First-principles data

| Compound | Space group | System | Method | Remark | Result | experiment |
|---|---|---|---|---|---|---|
| In2SnTe (indium tin telluride) | I-42d, tetragonal | - | HSE | doubtful: the gap is so narrow that the bands may be inverted | directionally averaged hole effective mass (harmonic mean) 0.055 m_e | - |
| MoRu2Co | Pmm2 | - | r²SCAN | - | DOS within ~0.2 eV of E_F 0.805 states/eV per atom | - |
| Li2SrSe2 (lithium strontium selenide) | P-3m1, trigonal | - | WC | - | elastic stiffness coefficient c13 23.67 GPa; elastic stiffness coefficient c33 76.76 GPa; elastic stiffness coefficient c44 29.53 GPa; Poisson's ratio (Voigt–Reuss–Hill average) 0.220; polycrystalline longitudinal sound velocity 4.441 km/s; transverse elastic wave velocity in the polycrystal 2.660 km/s | - |
| Mn2Al5Ga | Pbam | - | GGA-PBEsol | not the ground state | E_f -0.10 eV per atom | - |
| NbVN | P4/nmm | - | HSE | - | V/N 11.4 Å^3/atom | - |
| SrFeRhAs2 (strontium iron rhodium arsenide) | C2, monoclinic | - | LDA | doubtful: it includes the strain energy of another functional's geometry | E_f -0.76 eV per atom | - |
| Sn3VS5Se3 | Cm, monoclinic | - | r²SCAN | - | ⟨d⟩ from the V site to its 6 NNs 2.469 Å | - |
| WNi7 intermetallic | Fm-3m, cubic | - | LDA (VWN) | - | DOS within ~0.2 eV of E_F 1.136 states/eV per atom | - |
| Mg3TeSe2 | Immm | - | LDA | doubtful: it includes the strain energy of another functional's geometry | E_f -1.11 eV per atom | - |
| BaGe4O9 | P321 | -1.6% biaxial strain in the (11-20) plane | GGA-PBEsol | doubtful: the cell isn't fully relaxed | E_strain 3.424 meV per atom; mean biaxial stress (tension positive) -2.490 GPa | - |
| VMoWReSe8 | Pmm2 | - | HSE06+D3(BJ) | - | DOS within ~0.4 eV of E_F 0.292 states/eV per atom | - |
| AgNaIn2S4 (silver sodium indium sulfide) | I-42m, tetragonal | - | PET-OMat-S (machine-learned potential) | - | E_f -0.65 eV per atom | - |
| C2N2S3 | Pnma, orthorhombic | - | SevenNet-l3i5+D3(BJ) (machine-learned potential) | doubtful: it relaxed to a cell whose proportions differ from the given one's by over 8% | bulk modulus 10 GPa | - |
| Fe2Pt3Ni3 intermetallic | Cm, monoclinic | - | r²SCAN | - | V/N 13.0 Å^3/atom | - |
| magnesium metatitanate (MgTiO3) | P4mm, tetragonal | - | r²SCAN | doubtful | directionally averaged hole effective mass (harmonic mean) 1.385 m_e | - |
| TaMoRuIr5 intermetallic | Pmm2, orthorhombic | - | r²SCAN | - | V/N 14.6 Å^3/atom | - |
| Ca2MnI6 | R-3 | - | rev-vdW-DF2 | - | net magnetization 0.56 μ_B/atom | - |
| TaI3Br | C2/m, monoclinic | - | GW (G₀W₀@HSE06) | - | calculated energy band gap 1.59 eV | - |
| Nb4Mn3Fe intermetallic | Pmmm, orthorhombic | +1.6% biaxial strain in the (010) plane, other dimensions held | PET-OMat-S (machine-learned potential) | - | E_strain 9.523 meV per atom; mean biaxial stress (tension positive) 6.407 GPa | - |
| chalcopyrite cadmium tin arsenide | - | - | PET-MAD-S 1.6 (machine-learned potential) | - | Hill shear modulus 21.89 GPa; Hill-averaged Young's modulus 57.83 GPa; elastic stiffness coefficient c11 71.94 GPa; elastic stiffness coefficient c12 45.45 GPa; elastic stiffness coefficient c13 44.88 GPa; elastic stiffness coefficient c33 70.28 GPa | Young's modulus = 75.3 GPa |
| Cd2Zn3Te5 (cadmium zinc telluride) | I-4m2, tetragonal | - | GGA-PBEsol | - | directionally averaged hole effective mass (harmonic mean) 0.165 m_e; Hill shear modulus 19.05 GPa; Hill-averaged Young's modulus 50.29 GPa; elastic stiffness coefficient c11 76.15 GPa; elastic stiffness coefficient c12 24.15 GPa | - |
| Ru2RhNi2Co5 | R-3m | - | r²SCAN | - | net magnetization 1.63 μ_B/atom | - |
| Ag2CdSnTe4 (silver cadmium tin telluride) | I-42m, tetragonal | - | LDA | doubtful: it includes the strain energy of another functional's geometry | E_f -0.06 eV per atom | - |
| B3Al4As6Bi | Imm2, orthorhombic | - | HSE | - | DOS within ~0.4 eV of E_F 0.081 states/eV per atom | - |